DFT results

| compound | symmetry | functional | result |
|---|---|---|---|
| tetragonal Sr2RhCu3As4 | P-4m2 | r2SCAN meta-GGA | electric field gradient (EFG) Vzz at strontium nuclei 0.88 ×10²¹ V/m²; strontium electric field gradient (EFG) asymmetry parameter 0.01; size of the Sr NMR quadrupolar coupling CQ 6.49 MHz; position of the highest-frequency peak in the strontium NQR spectrum 1.08 MHz; electric field gradient (EFG) Vzz at rhodium nuclei 2.84 ×10²¹ V/m²; rhodium electric field gradient (EFG) asymmetry parameter 0.00 |
| monoclinic Ba6CuN2 | C2/m | r²SCAN+rVV10 | electric field gradient (EFG) Vzz at copper nuclei -3.02 ×10²¹ V/m²; copper electric field gradient (EFG) asymmetry parameter 0.58; size of the Cu NMR quadrupolar coupling CQ 16.0 MHz; position of the highest-frequency peak in the copper NQR spectrum 8.46 MHz; electric field gradient (EFG) Vzz at nitrogen nuclei 1.11 ×10²¹ V/m²; nitrogen electric field gradient (EFG) asymmetry parameter 0.69 |
| rhombohedral Sr6YRh(BO3)6 | R-3 | r2SCAN meta-GGA | electric field gradient (EFG) Vzz at strontium nuclei 5.08 ×10²¹ V/m²; strontium electric field gradient (EFG) asymmetry parameter 0.98; size of the Sr NMR quadrupolar coupling CQ 37.5 MHz; position of the highest-frequency peak in the strontium NQR spectrum 5.73 MHz; electric field gradient (EFG) Vzz at yttrium nuclei -4.95 ×10²¹ V/m²; yttrium electric field gradient (EFG) asymmetry parameter 0.00 |
| rhombohedral CuMgIn4S8 | R3m | r2SCAN meta-GGA | electric field gradient (EFG) Vzz at copper nuclei 0.68 ×10²¹ V/m²; copper electric field gradient (EFG) asymmetry parameter 0.00; size of the Cu NMR quadrupolar coupling CQ 3.64 MHz; position of the highest-frequency peak in the copper NQR spectrum 1.82 MHz; electric field gradient (EFG) Vzz at magnesium nuclei 0.11 ×10²¹ V/m²; magnesium electric field gradient (EFG) asymmetry parameter 0.00 |
| FeCm2SbO7 | Imma | r²SCAN+U | electric field gradient (EFG) Vzz at iron nuclei -5.64 ×10²¹ V/m²; iron electric field gradient (EFG) asymmetry parameter 0.64; electric field gradient (EFG) Vzz at antimony nuclei 12.6 ×10²¹ V/m²; antimony electric field gradient (EFG) asymmetry parameter 0.30; size of the Sb NMR quadrupolar coupling CQ 166 MHz; position of the highest-frequency peak in the antimony NQR spectrum 48.9 MHz |
| orthorhombic ScPtCu2 | Pmmn | r2SCAN meta-GGA | electric field gradient (EFG) Vzz at scandium nuclei -1.35 ×10²¹ V/m²; scandium electric field gradient (EFG) asymmetry parameter 0.38; size of the Sc NMR quadrupolar coupling CQ 7.16 MHz; position of the highest-frequency peak in the scandium NQR spectrum 1.51 MHz; electric field gradient (EFG) Vzz at copper nuclei 1.78 ×10²¹ V/m²; copper electric field gradient (EFG) asymmetry parameter 0.32 |
| trigonal WMo2Te4S2 | P3m1 | r²SCAN+rVV10 | electric field gradient (EFG) Vzz at tungsten nuclei -20.5 ×10²¹ V/m²; tungsten electric field gradient (EFG) asymmetry parameter 0.00 |
| monoclinic GaZr2Te4 | C2/m | r²SCAN+rVV10 | electric field gradient (EFG) Vzz at gallium nuclei -0.73 ×10²¹ V/m²; gallium electric field gradient (EFG) asymmetry parameter 0.18; size of the Ga NMR quadrupolar coupling CQ 3.01 MHz; position of the highest-frequency peak in the gallium NQR spectrum 1.51 MHz; electric field gradient (EFG) Vzz at zirconium nuclei -4.01 ×10²¹ V/m²; zirconium electric field gradient (EFG) asymmetry parameter 0.01 |
| tetragonal Ta2CuZn | P4mm | r2SCAN meta-GGA | electric field gradient (EFG) Vzz at copper nuclei -1.07 ×10²¹ V/m²; copper electric field gradient (EFG) asymmetry parameter 0.00; size of the Cu NMR quadrupolar coupling CQ 5.68 MHz; position of the highest-frequency peak in the copper NQR spectrum 2.84 MHz; electric field gradient (EFG) Vzz at zinc nuclei -2.01 ×10²¹ V/m²; zinc electric field gradient (EFG) asymmetry parameter 0.00 |
| hexagonal TaNbGaC | P6_3mc | r2SCAN meta-GGA | electric field gradient (EFG) Vzz at tantalum nuclei 8.87 ×10²¹ V/m²; tantalum electric field gradient (EFG) asymmetry parameter 0.00; size of the Ta NMR quadrupolar coupling CQ 680 MHz; position of the highest-frequency peak in the tantalum NQR spectrum 146 MHz; electric field gradient (EFG) Vzz at niobium nuclei 3.42 ×10²¹ V/m²; niobium electric field gradient (EFG) asymmetry parameter 0.00 |
| Ti2NbMo3 | Imma | r2SCAN meta-GGA | electric field gradient (EFG) Vzz at niobium nuclei -0.78 ×10²¹ V/m²; niobium electric field gradient (EFG) asymmetry parameter 0.21; size of the Nb NMR quadrupolar coupling CQ 6.04 MHz; position of the highest-frequency peak in the niobium NQR spectrum 1.00 MHz |
| monoclinic La3Ru2Ga4 | C2/m | r2SCAN meta-GGA | electric field gradient (EFG) Vzz at ruthenium nuclei -5.65 ×10²¹ V/m²; ruthenium electric field gradient (EFG) asymmetry parameter 0.57; size of the Ru NMR quadrupolar coupling CQ 62.8 MHz; position of the highest-frequency peak in the ruthenium NQR spectrum 17.8 MHz |
| trigonal Ba3Fe2WO9 | P-3m1 | r²SCAN+U | electric field gradient (EFG) Vzz at iron nuclei 1.66 ×10²¹ V/m²; iron electric field gradient (EFG) asymmetry parameter 0.00; electric field gradient (EFG) Vzz at tungsten nuclei 1.01 ×10²¹ V/m²; tungsten electric field gradient (EFG) asymmetry parameter 0.00 |
| tetragonal La2AsS | P4/mmm | r²SCAN+rVV10 | electric field gradient (EFG) Vzz at arsenic nuclei 0.69 ×10²¹ V/m²; arsenic electric field gradient (EFG) asymmetry parameter 0.00; size of the As NMR quadrupolar coupling CQ 5.15 MHz; position of the highest-frequency peak in the arsenic NQR spectrum 2.58 MHz; electric field gradient (EFG) Vzz at sulfur nuclei -0.72 ×10²¹ V/m²; sulfur electric field gradient (EFG) asymmetry parameter 0.00 |
| orthorhombic Pt2Cu5B | Pbam | r2SCAN meta-GGA | electric field gradient (EFG) Vzz at boron nuclei 1.78 ×10²¹ V/m²; boron electric field gradient (EFG) asymmetry parameter 0.74; size of the B NMR quadrupolar coupling CQ 1.75 MHz; position of the highest-frequency peak in the boron NQR spectrum 0.950 MHz |
| monoclinic Sc4SiSe2S | P2/m | r2SCAN meta-GGA | electric field gradient (EFG) Vzz at silicon nuclei -0.35 ×10²¹ V/m²; silicon electric field gradient (EFG) asymmetry parameter 0.84; electric field gradient (EFG) Vzz at sulfur nuclei -0.61 ×10²¹ V/m²; sulfur electric field gradient (EFG) asymmetry parameter 0.34; size of the S NMR quadrupolar coupling CQ 1.02 MHz; position of the highest-frequency peak in the sulfur NQR spectrum 0.522 MHz |
| hexagonal ScAg3Zn2 | P6_3/mmc | r2SCAN meta-GGA | electric field gradient (EFG) Vzz at scandium nuclei -2.05 ×10²¹ V/m²; scandium electric field gradient (EFG) asymmetry parameter 0.00; size of the Sc NMR quadrupolar coupling CQ 10.9 MHz; position of the highest-frequency peak in the scandium NQR spectrum 2.34 MHz; electric field gradient (EFG) Vzz at zinc nuclei 3.83 ×10²¹ V/m²; zinc electric field gradient (EFG) asymmetry parameter 0.00 |
| rhombohedral barium carbodiimide | - | r2SCAN meta-GGA | electric field gradient (EFG) Vzz at barium nuclei 16.6 ×10²¹ V/m²; barium electric field gradient (EFG) asymmetry parameter 0.60; size of the Ba NMR quadrupolar coupling CQ 94.7 MHz; position of the highest-frequency peak in the barium NQR spectrum 50.1 MHz; electric field gradient (EFG) Vzz at carbon nuclei -3.92 ×10²¹ V/m²; carbon electric field gradient (EFG) asymmetry parameter 0.08 |
| monoclinic Au5Si2Te7 | C2 | r²SCAN+rVV10 | electric field gradient (EFG) Vzz at silicon nuclei 1.55 ×10²¹ V/m²; silicon electric field gradient (EFG) asymmetry parameter 0.23 |
| tetragonal Cr3N2 | I4/mmm | r2SCAN meta-GGA | electric field gradient (EFG) Vzz at nitrogen nuclei -0.14 ×10²¹ V/m²; nitrogen electric field gradient (EFG) asymmetry parameter 0.00; size of the N NMR quadrupolar coupling CQ 0.068 MHz; position of the highest-frequency peak in the nitrogen NQR spectrum 0.051 MHz |
| orthorhombic K2PdSb2 | Cmcm | r²SCAN+rVV10 | electric field gradient (EFG) Vzz at antimony nuclei 22.7 ×10²¹ V/m²; antimony electric field gradient (EFG) asymmetry parameter 0.05; size of the Sb NMR quadrupolar coupling CQ 298 MHz; position of the highest-frequency peak in the antimony NQR spectrum 89.4 MHz |
| CrRh4Al3 | Pmmm | r2SCAN meta-GGA | electric field gradient (EFG) Vzz at chromium nuclei 1.02 ×10²¹ V/m²; chromium electric field gradient (EFG) asymmetry parameter 0.50; size of the Cr NMR quadrupolar coupling CQ 3.69 MHz; position of the highest-frequency peak in the chromium NQR spectrum 1.92 MHz |
| tetragonal BaPdCuSi2 | I-4m2 | r2SCAN meta-GGA | electric field gradient (EFG) Vzz at silicon nuclei 2.83 ×10²¹ V/m²; silicon electric field gradient (EFG) asymmetry parameter 0.26 |
| triclinic C11H11NO6 | P-1 | r²SCAN+rVV10 | electric field gradient (EFG) Vzz at nitrogen nuclei -2.40 ×10²¹ V/m²; nitrogen electric field gradient (EFG) asymmetry parameter 0.16; size of the N NMR quadrupolar coupling CQ 1.18 MHz; position of the highest-frequency peak in the nitrogen NQR spectrum 0.936 MHz |
| CaSc2Ga6 | Immm | r2SCAN meta-GGA | electric field gradient (EFG) Vzz at calcium nuclei 3.72 ×10²¹ V/m²; calcium electric field gradient (EFG) asymmetry parameter 0.71; size of the Ca NMR quadrupolar coupling CQ 3.67 MHz; position of the highest-frequency peak in the calcium NQR spectrum 0.744 MHz; electric field gradient (EFG) Vzz at scandium nuclei -3.25 ×10²¹ V/m²; scandium electric field gradient (EFG) asymmetry parameter 0.38 |
| monoclinic Cs2Hg3Br8 | C2/m | r²SCAN+rVV10 | electric field gradient (EFG) Vzz at cesium nuclei 2.03 ×10²¹ V/m²; cesium electric field gradient (EFG) asymmetry parameter 0.29; size of the Cs NMR quadrupolar coupling CQ 0.168 MHz; position of the highest-frequency peak in the cesium NQR spectrum 0.036 MHz |
| TiVMn2 | P4/mmm | r2SCAN meta-GGA | electric field gradient (EFG) Vzz at titanium nuclei -0.06 ×10²¹ V/m²; titanium electric field gradient (EFG) asymmetry parameter 0.00; size of the Ti NMR quadrupolar coupling CQ 0.351 MHz; position of the highest-frequency peak in the titanium NQR spectrum 0.075 MHz; electric field gradient (EFG) Vzz at vanadium nuclei -0.66 ×10²¹ V/m²; vanadium electric field gradient (EFG) asymmetry parameter 0.00 |
| monoclinic La2RuAgIn | P2_1/m | r2SCAN meta-GGA | electric field gradient (EFG) Vzz at ruthenium nuclei -16.1 ×10²¹ V/m²; ruthenium electric field gradient (EFG) asymmetry parameter 0.15; size of the Ru NMR quadrupolar coupling CQ 179 MHz; position of the highest-frequency peak in the ruthenium NQR spectrum 53.5 MHz; electric field gradient (EFG) Vzz at silver nuclei 7.90 ×10²¹ V/m²; silver electric field gradient (EFG) asymmetry parameter 0.82 |
| tetragonal BaAuAlSn2 | I4mm | r2SCAN meta-GGA | electric field gradient (EFG) Vzz at barium nuclei 5.24 ×10²¹ V/m²; barium electric field gradient (EFG) asymmetry parameter 0.00; size of the Ba NMR quadrupolar coupling CQ 29.9 MHz; position of the highest-frequency peak in the barium NQR spectrum 15.0 MHz; electric field gradient (EFG) Vzz at aluminum nuclei -2.16 ×10²¹ V/m²; aluminum electric field gradient (EFG) asymmetry parameter 0.00 |
| orthorhombic Hg2SnI2 | Cmmm | r²SCAN+rVV10 | electric field gradient (EFG) Vzz at tin nuclei -21.7 ×10²¹ V/m²; tin electric field gradient (EFG) asymmetry parameter 0.03; electric field gradient (EFG) Vzz at iodine nuclei -27.4 ×10²¹ V/m²; iodine electric field gradient (EFG) asymmetry parameter 0.14; size of the I NMR quadrupolar coupling CQ 456 MHz; position of the highest-frequency peak in the iodine NQR spectrum 136 MHz |
| monoclinic LaNiAu | P2_1/c | r2SCAN meta-GGA | electric field gradient (EFG) Vzz at lanthanum nuclei -6.69 ×10²¹ V/m²; lanthanum electric field gradient (EFG) asymmetry parameter 0.27; size of the La NMR quadrupolar coupling CQ 33.3 MHz; position of the highest-frequency peak in the lanthanum NQR spectrum 7.08 MHz; electric field gradient (EFG) Vzz at nickel nuclei 5.77 ×10²¹ V/m²; nickel electric field gradient (EFG) asymmetry parameter 0.49 |
| tetragonal SrPdCuSn2 | I-4m2 | r2SCAN meta-GGA | electric field gradient (EFG) Vzz at tin nuclei 11.3 ×10²¹ V/m²; tin electric field gradient (EFG) asymmetry parameter 0.11 |